Computed values

Compound  Space group  Functional  Remark  Highest optical phonon frequency at Γ [cm^-1]
MgCdSi2As4  I-4  PET-MAD-S 1.6+D3(BJ) (machine-learned potential)  without LO-TO splitting  392